Calculated properties

optB88-vdW//rev-vdW-DF2 run on CH3O_ads → CH3_ads + O_ads on silicon-terminated Mo5Si3(110) (remark: not checked against measurements) finished: ΔE_rxn (species adsorbed separately) = -0.95 eV
rev-vdW-DF2//r²SCAN+rVV10 run on restructured C54 TiSi2(001) with 5.1 N nm⁻² adsorbed on the initially bare surface, reaction N(g) → N(surface), 1.57 nm² cell (remark: not checked against measurements; a rebuilt layer, which a real surface needn't reach) finished: average reaction energy from zero to this coverage = -6.70 eV
DD-r²SCAN run on tetragonal GeO2, Rh dopant on a Ge site (Rh_Ge), in its lowest form at each charge (remark: not checked against measurements) finished: relaxation volume at charge +1, Fermi level at the top of the valence band = 3.4 Å³, trace of the relaxation volume tensor for q = +1, EF at the CBM = 11.7 Å³
transition-state theory with Eckart tunneling on PBE0-D3(BJ)//ωB97X-D3(BJ) run on protonolysis reaction W(OH)3F3(g) + H2O(g) → W(OH)4F2(g) + HF(g) (remark: the same calculation in ωB97M-V missed its lab check on rates) finished: log10 rate constant (cm3 molecule-1 s-1, 100 °C, high-P limit) = -22.6, log10 rate constant (cm3 molecule-1 s-1, 200 °C, high-P limit) = -20.8, log10 rate constant (cm3 molecule-1 s-1, 300 °C, high-P limit) = -19.6, log10 rate constant (cm3 molecule-1 s-1, 400 °C, high-P limit) = -18.8
DFT (r2SCAN) run on RhAl (Pm-3m), Ir migration by the vacancy mechanism, on Rh's site, paired with a vacancy of Rh finished: Bader atomic charge of iridium in the transition-state configuration = -2.22 e, magnetic moment of Ir at the transition state = 0 μB, relaxation volume at the saddle point = 3.4 Å³, closest Ir-Al contact in the saddle-point configuration = 2.34 Å
r²SCAN ΔSCF run on amorphous InGaO_x (In/Ga = 1/1), O atom (neighbours Ga at 1.85 Å (which has 4 O), In at 2.10 Å (5 O), In at 2.18 Å (6 O); 3.98 Å from the defect) at an O vacancy (charge +2; the missing O was bonded to 3 Ga; nearest metals Ga at 2.0 Å, Ga at 2.2 Å, Ga at 2.3 Å, Ga at 3.2 Å and In at 3.5 Å) (remark: not checked against measurements; a learned potential made the glass; without the cell's charged background, about 0.2 eV higher per unit of positive charge) finished: XPS chemical shift ΔEb of the O 1s level relative to its mean in the defect-free film = -0.15 eV
r²SCAN+rVV10 run on tetragonal (P42/nmc) Hf0.5Zr0.5O2 co-doped with 6.25 at.% Sc and 3.12 at.% W (cation basis), stress-free, one quasi-random Zr15Hf14Sc2WO64 cell finished: average bond length of W = 1.837 Å
RPBE//r²SCAN+rVV10 run on MgF2 (110) surface, reaction Mg(OiPr)* + F* → Mg vacancy + MgF(OiPr)(g) at a top Mg atom (originally bonded to 5 F), 1.58 nm² cell (remark: not checked against measurements) finished: E_des(etch product) = 3.95 eV
hybrid DFT (HSE06) run on O vacancy with added 2 H near the interface of HfO2/SiO2 on Si(001) (model 2), 0.0 Å into the Si from interface 1, the upper (001) face of Si against SiO2 (remark: one site in one model; not checked against measurements) finished: binding energy (positive if bound) relative to 2 separate atoms of interstitial H 6.5 Å into the Si (Fermi level at the VBM of Si) = 1.95 eV, binding energy (positive if bound) relative to 2 separate atoms of interstitial H 6.5 Å into the Si (Fermi level at mid-gap of Si) = 3.08 eV, binding energy (positive if bound) relative to 2 separate atoms of interstitial H 6.5 Å into the Si (Fermi level at the CBM of Si) = 2.68 eV
rev-vdW-DF2 run on hydroxylated α-cristobalite SiO2(101) (single silanols, 4.9 OH/nm²), band of the Si-O stretch of OH bonded to Si (mixed with the motion of the slab's own bonds; the higher in wavenumber of 2 such; 2 modes per cell) at the reacting site after the step O-H* + Mo(NtBu)2(NMe2)2 → O-Mo(NtBu)2(NMe2)* + HNMe2, 1.6 nm² cell (remark: not checked against measurements; the product may have lower forms) finished: IR intensity per cell with the field normal to the surface = 66 km/mol
harmonic transition-state theory on RPBE//rev-vdW-DF2 run on CH3OH(ads) → CH2OH(ads) + H(ads) on Mo(110) at a N(CH3)2 precoverage of 4.5 nm⁻², 1.12 nm² cell (remark: the layer rearranges into a higher form than its reference, and a lower one may exist; the reactant is unbound in this method, so this means little) finished: log10 of the forward rate coefficient in s⁻¹ at 200 °C = 2.8, log10 of the forward rate coefficient in s⁻¹ at 300 °C = 4.4, log10 of the forward rate coefficient in s⁻¹ at 400 °C = 5.5
PBE0-D3(BJ)//ωB97X-D3(BJ) run on product complex of the gas-phase protolysis Rh(MeCp)(chd) + CH3SH → Rh(CH3S)(chd) + MeCpH, singlet; MeCpH: 1-methylcyclopentadiene, chd: 1,3-cyclohexadiene (remark: not checked against measurements) finished: H(298 K) − ΣH(free reactants, 298 K) = 18.3 kJ mol⁻¹
RPBE//rev-vdW-DF2 run on reaction Cu(P(CH3)3)Cp(g) + 2 [AlH(CH3)2]2(g) → CuAl(s) + Al(CH3)2Cp(g) + 2 Al(CH3)3(g) + P(CH3)3(g) + 2 H2(g) (remark: this method missed its lab check, putting depositions too far uphill) finished: E_elec(products) − E_elec(reactants) = 0.19 eV, reaction Gibbs energy at 200 °C with all gaseous species at partial pressures of 1 bar = -1.94 eV, reaction Gibbs energy at 300 °C with all gaseous species at partial pressures of 1 bar = -2.34 eV, reaction Gibbs energy at 400 °C with all gaseous species at partial pressures of 1 bar = -2.74 eV
RPBE//rev-vdW-DF2 run on CH3CH2I(ads) → CH3CHI(ads) + H(ads) on Rh(111) at a F precoverage of 9.9 nm⁻², 1.01 nm² cell (remark: the clean surface's value is doubtful) finished: transition-state energy relative to that on the clean surface, both referenced to the gas phase = 0.39 eV
ωB97M-V//ωB97X-D3(BJ) run on gas-phase dissociation Co(SiH3)(CO)3⁻ (rearranged) → Co(CO)3 + SiH3⁻ (remark: not checked against measurements; unsure, as CCSD(T) disagrees; the double hybrid and the other functionals disagree) finished: 0 K dissociation energy = 2.60 eV
r²SCAN+rVV10//rev-vdW-DF2 run on the reaction NiCp(NO)* → Ni(Cp)* + NO* on Ni-terminated δ-Ni2Si(100) (axes b < a < c) precovered with 22.9 Ni per nm², 1.05 nm² cell (remark: the same calculation in rev-vdW-DF2 missed its lab check on clean surfaces' barriers; the barrier may be too high, as the path starts above the reactants' lowest state; may include the slab's own magnetism; the program warned about an electronic state; only an estimate, as no saddle converged) finished: transition-state energy referenced to the vapor-phase reactant = -3.37 eV, transition-state energy relative to that on the clean surface, both referenced to the gas phase = -0.77 eV
HSE06 ΔSCF on r²SCAN+rVV10 geometries run on hydroxyl-covered monoclinic ZrO2(-111) with a bridging OH density of 4.5 × 10¹⁴ cm⁻², surface O atom (bonded to 3 Zr, and to Zr of the adsorbate; 1.9 Å below the adsorbate-free surface's top heavy atom) beside the adsorbed product of the step O-H* + (O)2Zr(NMe2)2* → (O)3Zr(NMe2)* + HNMe2 (earlier: Zr(NMe2)4 binds at O-H and loses NMe2 as HNMe2, then the grafted group loses NMe2 as HNMe2 to another O-H), coverage 0.75 per nm² (remark: its lab check passed, but had no case like this; the product may have lower forms) finished: EB(O 1s) (adsorbate-free surface E_vac = 0, calibrated to one experimental line) = 534.09 eV, XPS chemical shift of O 1s from the substrate component = -0.54 eV
r²SCAN on r²SCAN+rVV10 geometries run on bare rutile TiO2(110), Zn atom (in C2H5Zn; bonded to C, and to 2 O of the surface) of the adsorbed product of the step ZnEt2 → ZnEt* + Et*, coverage 0.87 per nm² (remark: the product may have lower forms) finished: Zn Bader charge (ground state) = 1.02 e, Bader charge of Zn with the core hole (hole charge included) = 1.59 e, Bader electron gain ΔN of the adsorbate in response to core ionization (overestimates the transferred charge) = 0.22
RPBE//rev-vdW-DF2 run on reaction SiH3N(CH3)2* → N(CH3)2* + SiH3* on Si-terminated tetragonal WSi2(112) precovered with 14.5 F per nm², 1.24 nm² cell (remark: the surface itself rearranges; the layer rearranges into a higher form than its reference, and a lower one may exist; the layer has a lower arrangement that the search missed; the barrier may be too high, as the path starts above the reactants' lowest state; may include a further rebuilding of the surface; the reactant is unbound in this method, so this means little) finished: ETS − EIS, with the adsorbed reactant as initial state = 3.00 eV
RPBE run on cubic AlAs (F-43m), under a constant hydrostatic pressure of 8 GPa, in tension along [111], other stresses relaxed, stress and strain counted from the hydrostatic state finished: Cauchy stress at 15% tensile strain = 18.5 GPa, Cauchy stress at 17.5% tensile strain = 20.2 GPa, Cauchy stress at 20% tensile strain = 21.3 GPa, Cauchy stress at 22.5% tensile strain = 21.5 GPa, Cauchy stress at 25% tensile strain = 21.2 GPa, Cauchy stress at 27.5% tensile strain = 20.1 GPa
DFT (r2SCAN) run on amorphous GaZnO_x (Ga/Zn = 1/1), O atom (bonded to 2 Ga and 1 Zn; 2.67 Å from the defect) at an O vacancy holding two H (charge 0; as two H on metals; the missing O was bonded to 2 Ga and 1 Zn; nearest metals Ga at 1.7 Å, Ga at 2.9 Å, Ga at 3.1 Å, Zn at 3.6 Å and Ga at 3.7 Å) (remark: such values missed their lab check; a learned potential made the glass; includes a lasting rearrangement of the glass) finished: ¹⁷O NMR quadrupolar coupling parameter C_Q = 5.37 MHz, electric field gradient asymmetry parameter = 0.34
DD-r²SCAN run on β-Ga2O3 (C2/m), Ga vacancy defect adjacent to a Mg dopant on a Ga site (Vac_Ga–Mg_Ga), on the Ga site with 4 O neighbours at a mean 1.84 Å and the Ga site with 6 O neighbours at a mean 2.00 Å, net spin 2 μB at charge -2 and 1 μB at charge -3, in a metastable form at charge -3 (remark: the pair isn't bound at some charges; its two charges lie on unlike sites; such values missed their lab check) finished: vertical PL energy, conduction band electron captured by the defect at q = -2 = 0.68 eV, vertical optical ionization energy, electron to the conduction band, initial charge state -3 = 3.41 eV
PW6B95-D3(BJ)//ωB97X-D3(BJ) run on bimolecular gas-phase exchange TaH2F3 + SiH4 → TaH3F2 + SiH3F (remark: not checked against measurements) finished: ΔH‡(298 K) relative to separated reactants on the singlet surface = 52.5 kJ mol⁻¹
RPBE at r²SCAN's lattice run on 4H-SiC (P63mc), vacancy of Si next to interstitial F, 4H polytype, charge -2, Cs symmetry finished: F-C bond distance at the defect site = 1.435 Å